Calculated properties

1. GaAl3P4 [P-43m], Zn on Al's site, an ordered alloy, in the growth that favours it most, with chemical potentials relative to the elements of -0.2 eV for Zn and -1.1 eV for Al: r2SCAN with HSE06 band edges (remark: not checked against measurements) formation energy at the VBM for charge state -1 1.39 eV, formation energy for E_F in the middle of the band gap 0.23 eV